Computed values

Task: estimate the r²SCAN+rVV10 result for C<sub>2</sub>H<sub>5</sub>ClN<sub>6</sub>PbS [P2<sub>1</sub>/c, #14].
Answer: electric field gradient V<sub>zz</sub> at Pb -17.7 ×10²¹ V/m², asymmetry parameter of the electric field gradient at Pb 0.46, electric field gradient V<sub>zz</sub> at S 20.8 ×10²¹ V/m², asymmetry parameter of the electric field gradient at S 0.52, modulus of the sulfur nuclear quadrupole coupling e²Qq/h 34.9 MHz and maximum sulfur nuclear quadrupole resonance (NQR) frequency 18.2 MHz

Task: estimate the r2SCAN meta-GGA result for Ba<sub>4</sub>Ag<sub>3</sub>Ga [Pmm2, #25].
Answer: reflectivity (450 nm) 37 %, reflectivity (550 nm) 49 %, reflectivity (633 nm) 57 % and reflectivity (650 nm) 59 %

Q: What does HSE06 hybrid DFT give for C<sub>24</sub>H<sub>38</sub>Si<sub>2</sub> [P-1, #2]?
A: The theoretical energy gap is 3.65 eV.

Q: What does r2SCAN meta-GGA give for Ba(ClO4)2·3H2O [P63/m]?
A: The theoretical energy gap is 6.44 eV.

Q: What does r2SCAN meta-GGA give for Sc<sub>4</sub>PdC<sub>2</sub> [Cmcm, #63]?
A: The scandium 3d density of states at the Fermi energy per eV per scandium atom is 0.74, the palladium 4d density of states at the Fermi energy per eV per palladium atom is 0.11 and the carbon 2p density of states at the Fermi energy per eV per carbon atom is 0.17.

Task: estimate the r2SCAN meta-GGA result for Sc<sub>3</sub>Rh<sub>5</sub>Si<sub>2</sub> [P4/mbm, #127].
Answer: unscreened plasma frequency 3.82 eV, root-mean-square Fermi velocity 6.00 ×10⁵ m/s, λ × ρ<sub>0</sub> 21.0 ×10⁻¹⁶ Ω m², ω<sub>p</sub>,min 0.98 eV, largest principal value of ω<sub>p</sub> 6.46 eV and best-axis ρλ 7.51 ×10⁻¹⁶ Ω m²

Task: estimate the r2SCAN meta-GGA result for Cs<sub>2</sub>Na(CO<sub>3</sub>)<sub>2</sub> [R-3m, #166].
Answer: minimum C–O interatomic distance 1.28 Å, minimum Na–O interatomic distance 2.46 Å and minimum Cs–O interatomic distance 3.07 Å

Q: What does r²SCAN+rVV10 shifted to the HSE06 gap give for C<sub>16</sub>H<sub>8</sub>S<sub>3</sub> [Pmn2<sub>1</sub>, #31]?
A: The direct optical absorption onset E<sub>onset</sub> at 1 μm⁻¹ is 3.20 eV, the theoretical offset of the absorption onset above the band gap is 0.35 eV, the direct optical absorption onset E<sub>onset</sub> at 10 μm⁻¹ is 3.24 eV, the direct optical absorption coefficient α at λ = 589 nm is 0.00 per μm and the photovoltaic efficiency limit of a 0.5 μm film from direct optical transitions is 2.4 %.